- Au3PdSr4 (Pmm2): DFT (r2SCAN) minimum palladium–gold bond distance d_min 2.87 angstrom, NN Au–Au separation 2.92 angstrom, minimum strontium–palladium bond distance d_min 3.20 angstrom, minimum strontium–gold bond distance d_min 3.24 angstrom
- Ca2PtSb2 (C2/m): r2SCAN+rVV10 minimum platinum–antimony bond distance d_min 2.65 angstrom, minimum calcium–platinum bond distance d_min 3.13 angstrom, minimum calcium–antimony bond distance d_min 3.19 angstrom
- YOF (Pnma): DFT (r2SCAN) minimum yttrium–oxygen bond distance d_min 2.23 angstrom, minimum yttrium–fluorine bond distance d_min 2.34 angstrom
- MgSc4Se5 (I4/m): DFT (r2SCAN) minimum magnesium–selenium bond distance d_min 2.68 angstrom, minimum scandium–selenium bond distance d_min 2.70 angstrom
- CuAuZn (I4mm): DFT (r2SCAN) minimum copper–zinc bond distance d_min 2.54 angstrom, minimum copper–gold bond distance d_min 2.70 angstrom
- BiHTi (P4/nmm): r2SCAN+rVV10 minimum titanium–hydrogen bond distance d_min 1.90 angstrom, minimum bismuth–hydrogen bond distance d_min 3.04 angstrom
- Ba2EuAlO5 (P21): DFT (r2SCAN) minimum aluminum–oxygen bond distance d_min 1.76 angstrom, minimum europium–oxygen bond distance d_min 2.22 angstrom, minimum barium–oxygen bond distance d_min 2.62 angstrom
- CaAu2Ga (P63/mmc): DFT (r2SCAN) minimum gold–gallium bond distance d_min 2.72 angstrom, minimum calcium–gold bond distance d_min 3.04 angstrom
- InMgPtRh (F-43m): DFT (r2SCAN) minimum magnesium–platinum bond distance d_min 2.75 angstrom, minimum rhodium–indium bond distance d_min 2.75 angstrom
- ErK3Se6Sm2 (C2/m): r2SCAN+rVV10 minimum erbium–selenium bond distance d_min 2.86 angstrom, minimum samarium–selenium bond distance d_min 2.93 angstrom, minimum potassium–selenium bond distance d_min 3.26 angstrom
- Nb4Ni4P4Ta (I4/m): DFT (r2SCAN) minimum nickel–phosphorus bond distance d_min 2.20 angstrom, minimum niobium–phosphorus bond distance d_min 2.58 angstrom, minimum tantalum–phosphorus bond distance d_min 2.64 angstrom
- Ba2CuH6Na (Fm-3m): DFT (r2SCAN) minimum copper–hydrogen bond distance d_min 1.83 angstrom, minimum sodium–hydrogen bond distance d_min 2.23 angstrom, minimum barium–hydrogen bond distance d_min 2.88 angstrom
- Mg2Pd8Ta (C2/m): DFT (r2SCAN) minimum magnesium–palladium bond distance d_min 2.67 angstrom, minimum tantalum–palladium bond distance d_min 2.71 angstrom, NN Pd–Pd separation 2.73 angstrom
- AsB2Ta5 (I4/mcm): DFT (r2SCAN) NN B–B separation 2.12 angstrom, minimum tantalum–boron bond distance d_min 2.41 angstrom, minimum tantalum–arsenic bond distance d_min 2.66 angstrom
- YPt2Sn (Cmcm): DFT (r2SCAN) minimum platinum–tin bond distance d_min 2.75 angstrom, minimum yttrium–platinum bond distance d_min 3.00 angstrom
- CaYAuTe3 (C2/m): r2SCAN+rVV10 minimum gold–tellurium bond distance d_min 2.69 angstrom, minimum yttrium–tellurium bond distance d_min 3.05 angstrom, minimum calcium–tellurium bond distance d_min 3.14 angstrom